| Crystal | Symmetry | Case | expt. | Method | Remark | Result |
|---|---|---|---|---|---|---|
| FeGaO4 | P21/c | - | - | vdW-DF-cx | not the ground state | net magnetic moment 0.50 μB per atom |
| stannite Cu2ZnGeS4 | I-42m, no. 121 | +3% strain applied along the [001] axis | - | HSE06 | - | volume 18.9 Å³ per atom |
| Au3Mg | I4/mmm, no. 139 | ε = +2% along [001], all other strain components zero | - | PBEsol | - | calculated band gap 0.00 eV |
| CO2 | P4_2/mnm, no. 136 | starting from the P41212 structure | CO2 (I, Pa-3): bulk modulus = 6 GPa (high-pressure phase, zero-pressure value) | r²SCAN+rVV10 | - | bulk modulus 11 GPa |
| CrPt2 | Cm, no. 8 | cell parameters taken from CrIr2 | - | PBEsol | doubtful | density of states within about 0.2 eV of the Fermi level 1.208 states/eV per atom; spin polarisation near the Fermi level 3.13 %; largest spin moment on one atom 0.947 μB |
| ScMnGe | Pnma | - | - | r²SCAN | doubtful: it includes the strain energy of another functional's geometry | formation energy -0.65 eV per atom |
| Sr2RuRhO6 | R-3, no. 148 | - | - | TPSS | - | net magnetic moment 0.30 μB per atom |
| Pd2CdIn5 | Amm2, no. 38 | under 2 GPa pressure | - | PET-OMAD-S (machine-learned potential) | - | volume 20.1 Å³ per atom |
| SrPbSCl2 | P2/m, no. 10 | - | - | rVV10 | - | bulk modulus 26 GPa |
| Hf2SnSe6 | R-3, no. 148 | - | - | rev-vdW-DF2 | - | formation energy -0.96 eV per atom |
| Mn2B | I4/mcm | +3% biaxial strain in the (001) plane | - | PBEsol | - | density of states within about 0.2 eV of the Fermi level 0.804 states/eV per atom; energy relative to the unstrained cell 28.06 meV/atom; mean in-plane stress, positive in tension 17.43 GPa |
| MoGe2 | P6_222, no. 180 | (0001) in-plane biaxial strain of -1.5% | - | PBEsol | - | energy relative to the unstrained cell 7.084 meV/atom; mean in-plane stress, positive in tension -5.232 GPa |
| Hf2RuAl3 | P6_3/mmc, no. 194 | +2.4% strain applied along the [11-20] axis | - | r²SCAN | - | lattice constant a 5.238 Å; lattice constant c 8.402 Å; density 8.834 g/cm³; mean distance to the nearest neighbour 2.716 Å; shortest distance from Ru to its first shell of neighbours 2.585 Å; longest distance from Ru to its first shell of neighbours 2.601 Å |
| Be2Ge | Fm-3m | - | - | SevenNet-0 (machine-learned potential) | - | volume 13.4 Å³ per atom |
| SnPbGe3Si | Cc, no. 9 | - | - | WC | - | density of states within about 0.4 eV of the Fermi level 0.083 states/eV per atom |
| MoNi3 | P6_3/mmc, no. 194 | - | - | PBEsol+DMFT | - | largest lasting moment of a d shell in the paramagnet 0.242 μB; largest instantaneous moment of a d shell 1.799 μB; mass enhancement of the quasiparticles 1.338 |